r2SCAN and HSE06 run on K₆CuSi₂O₈ (P1̄) finished: electronic permittivity = 2.46, ionic permittivity = 4.13, refractive index = 1.57, birefringence = 0.099, reflectance below the gap = 0.049, electronic polarisability = 22.5 Å³ per formula unit
r2SCAN run on Ag5ScF8 (C2) finished: electronic permittivity = 3.18, refractive index = 1.78, birefringence = 0.067, reflectance below the gap = 0.079, electronic polarisability = 20.6 Å³ per formula unit, highest polar longitudinal frequency = 508 cm-1